Simulation summary

* Sr<sub>8</sub>N<sub>4</sub>S [F-43m, No. 216], (100)-oriented surface, outermost layer 2 Sr, subsurface 2 N: r2SCAN+rVV10 tensile surface stress averaged over directions 1.0 N/m
* HgAs<sub>2</sub> [C2/m, No. 12], (001)-oriented surface, outermost layer As, subsurface Hg: r2SCAN+rVV10 tensile surface stress averaged over directions 0.1 N/m
* YCuZn [C2/m], (20-1) surface, ending in Y over Zn: DFT-r2SCAN tensile surface stress averaged over directions 1.1 N/m
* La2IrPd3Ga4 [P-4m2], (112) surface, ending in PdGa over La2IrPdGa2: DFT-r2SCAN tensile surface stress averaged over directions 1.3 N/m
* NaTl-type InNa, (110)-oriented surface, outermost layer InNa, subsurface InNa: DFT-r2SCAN tensile surface stress averaged over directions 0.8 N/m
* Ga<sub>10</sub>ZnLa<sub>2</sub> [I4/mmm, No. 139], (001)-oriented surface, outermost layer half a layer of Zn, subsurface 2 Ga: DFT-r2SCAN tensile surface stress averaged over directions 3.8 N/m
* Sc<sub>4</sub>YO [Cmcm, No. 63], (100)-oriented surface, outermost layer Sc4YO, subsurface Sc4YO: DFT-r2SCAN tensile surface stress averaged over directions 0.5 N/m
* Ni<sub>2</sub>CaSi<sub>2</sub> [I4/mmm, No. 139], (001)-oriented surface, outermost layer half a layer of Ca, subsurface Si: DFT-r2SCAN tensile surface stress averaged over directions 0.1 N/m